DFT results

compound; space group; case; method; remark; substitution energy [eV]
CsRbCd2Sb2; P4mm; Na substituting for Cd, 1 in 8; PET-OMat-S (machine-learned potential); -; -0.10
InAsS3; Pnma, No. 62; Si_As defect, 1 of 8 replaced; LDA; doubtful: it includes the strain energy of another functional's geometry; -0.15
1T-HfTe2; P-3m1; Y substituting for Hf, 1 in 9; N12; doubtful: it includes the strain energy of another functional's geometry; -0.48
Al5W; P6_322, No. 182; Zn_W defect, 1 of 8 replaced; rev-vdW-DF2; doubtful: it includes the strain energy of another functional's geometry; 1.99
CdAs2; I4_122, No. 98; Pd_Cd defect, 1 of 16 replaced; PBEsol; -; 0.73
Co2NiO4; Imma, No. 74; Zn_Co defect (6-fold site), 1 of 8 replaced; PBEsol; doubtful; -0.23
Co2FeGe2; Pmma, No. 51; Zn_Co defect (11-fold site), 1 of 12 replaced; r2SCAN; -; 0.73
D019 MoCo3; P63/mmc; Na substituting for Co, 1 in 18; r2SCAN; doubtful; 3.79
Co3N; P6322; H substituting for N, 1 in 6; MS1; doubtful: it includes the strain energy of another functional's geometry; -0.82
Ga3In2P2Sb3; Cm, No. 8; Sn_In defect (next to 2 P and 2 Sb), 1 of 6 replaced; PET-MAD-S 1.6 (machine-learned potential); -; 0.78
anticotunnite Mg2Si; -; Sb_Si defect, 1 of 16 replaced; PBEsol; -; -0.59
SbSI; C2/m, No. 12; As_S defect, 1 of 12 replaced; r2SCAN+D3(BJ)-ATM; -; 1.69
Al2Cu9Sr3; C2/m, No. 12; Fe_Cu defect (4-fold site), 1 of 18 replaced; PET-OMat-S (machine-learned potential); -; 0.87
CaLaAuSn; F-43m; Sb substituting for Sn, 1 in 8; SCAN+rVV10; doubtful: it includes the strain energy of another functional's geometry; -0.61
TaHf5C4N2; P-3m1, No. 164; Na_Hf defect (site 3 of 3), 1 of 15 replaced; PBEsol; -; 3.94
In2Se; P-3m1, No. 164; Cd_In defect, 1 of 18 replaced; r2SCAN; -; -0.07
Zn8Ni4Y; C2/m, No. 12; Co_Ni defect, 1 of 8 replaced; r2SCAN+rVV10; -; 0.76
Sn3Y5; P6_3/mcm, No. 193; Zn_Sn defect, 1 of 12 replaced; BEEF-vdW; doubtful: it includes the strain energy of another functional's geometry; 1.57
Pd3Ba2As3; Immm, No. 71; Sr_Ba defect (next to 8 As and 6 Pd), 1 of 8 replaced; PET-MAD-S 1.6 (machine-learned potential); -; 0.00
Bi2STeI2; -; Se_I defect (site 2 of 2) in a sheet, 1 of 12 replaced; r2SCAN; -; 1.44
Ca3N; P6_3/mcm, No. 193; C_N defect, 1 of 6 replaced; PBEsol; -; 3.28
Sn7Ge2Si5; R3m, No. 160; Al_Ge defect (next to 1 Si and 3 Sn), 1 of 6 replaced; rev-vdW-DF2; doubtful: it includes the strain energy of another functional's geometry; 0.18
Sn3Ge8Si3; Cm; In substituting for Ge (site 5 of 8), 1 in 16; HSE06; -; 0.53
AlGa2In3As6; P1, No. 1; S_As defect (site 1 of 3), 1 of 18 replaced; PET-OMat-S (machine-learned potential); -; -0.36